DFT results

Si in Fd-3m, ordered alloy with C on 1 of 32 Si sites, neutral Si31C cell of symmetry I-43m, in tension along [111], other stresses relaxed
functional: RPBE
remark: past the peak, where the crystal may have given way
σ_true at 12.5% tensile strain: 14.0 GPa